r2SCAN run on Ba3GeAlSn2 in #44, -3% uniaxial strain along [100] finished: longest center-to-vertex distance in the Al coordination polyhedron = 2.688 Å, average transverse strain = 0.649 %
r2SCAN run on TeO2 in #46, +3% shear strain between [001] and [100] finished: strain energy per atom = 0.465 meV per atom, shear component of the stress tensor = 0.308 GPa
RPA@r2SCAN run on Ti5Cd2 in #12 finished: enthalpy of formation = 0.04 eV per atom
mTASK run on ScAl2GaN4 in #65 finished: theoretical E_gap = 3.27 eV
r2SCAN run on In3As2Sb in P-3m1 finished: enthalpy of formation = -0.12 eV per atom
HSE06 run on Na2BrI in #166 finished: theoretical smallest valence-to-conduction band gap at the same k-point = 4.347 eV, relative total energy (Imma phase taken as zero) = -4.85 meV per atom
r2SCAN run on CrCo2PtN in #123 finished: theoretical E_gap = 0.00 eV
evGW0@r2SCAN run on MgZnGa2Al2O8 in Imm2 finished: theoretical smallest valence-to-conduction band gap at the same k-point = 6.405 eV, median optical excitation energy = 14.41 eV
rev-vdW-DF2 run on Ag2MoTe4 in I-42m (remark: doubtful: the gap is so narrow that the bands may be inverted) finished: mh* (harmonic average over directions) = 0.504 m_0
PET-MAD-S 1.6 (machine-learned potential) run on Fr2AsOF5 in #107, -2.4% uniaxial strain along [110] finished: volume = 21.1 Å3/atom
HSE06+D3(BJ) run on Sb3Ga3N5As in #156 finished: density of electronic states g(E) within roughly 0.4 eV on either side of the Fermi level = 0.159 states/eV per atom
PBEsol run on ZrVMo2N4 in #2 finished: Debye temperature from elastic constants = 747.8 K
OFR2 run on NbPd2Al in #123 finished: volume = 14.9 Å3/atom
HSE06 run on SrMnAs2 in #139, at 1.5 GPa finished: net spin moment = 0.00 μ_B/atom
LDA run on CFN in P4/nmm finished: conduction-band effective mass = 0.75 m_0
rev-vdW-DF2 run on P in #205, at 1.5 GPa (remark: doubtful) finished: density of electronic states g(E) within roughly 0.4 eV on either side of the Fermi level = 0.395 states/eV per atom